Simulation summary

Q: What does GGA-PBE give for delafossite CoPtO2?
A: The average Fermi velocity is 6.451 10⁵ m/s.

Q: What does GGA-PBEsol give for CuGaCl4 in Cmmm (remark: doubtful)?
A: The lattice parameter b is 8.898 angstrom.

Task: estimate the GGA-PBEsol result for rhombohedral SnPbSeTe in R3m, no. 160 ((0001)-plane biaxial strain: -1.2%).
Answer: cell length a 4.328 angstrom, lattice parameter c 21.72 angstrom, theoretical density 7.529 g cm⁻³, average nearest-neighbour interatomic distance 3.034 angstrom, distance from lead to the closest atom in its first coordination shell 3.070 angstrom and longest Pb bond length in the first coordination shell 3.179 angstrom

Task: estimate the GGA-PBE result for tetragonal magnesium titanate in P4mm, no. 99 (remark: doubtful).
Answer: electron effective mass 1.07 mₑ

Task: estimate the LDA result for a 2D form of Bi2Te2Se (under an in-plane biaxial strain of +1.6%).
Answer: hole effective mass (harmonic mean over directions) 0.521 mₑ, E_strain 3.380 meV atom⁻¹ and avg. in-plane σ_2D (tension > 0) 1.227 N/m

Task: estimate the GGA-PBEsol result for tetragonal ZrSrN2 in P4/nmm, no. 129 (under an applied pressure of 20 GPa).
Answer: calculated direct gap E_g,dir 1.015 eV

Q: What does GGA-PBEsol give for In4PSb3 in Cm?
A: The theoretical density is 5.526 g cm⁻³, the average nearest-neighbour interatomic distance is 2.690 angstrom, the cell length a is 16.67 angstrom, the lattice parameter b is 4.485 angstrom, the lattice parameter c is 7.767 angstrom and the ∠(a, c) of the conventional cell is 117.7 deg.

Task: estimate the GGA-PBEsol result for trigonal NiCoTiSi6 in P3m1, no. 156 (uniaxial strain ε = -1% along [1-100]).
Answer: E_strain 0.576 meV atom⁻¹ and uniaxial normal stress (compression negative) -1.469 GPa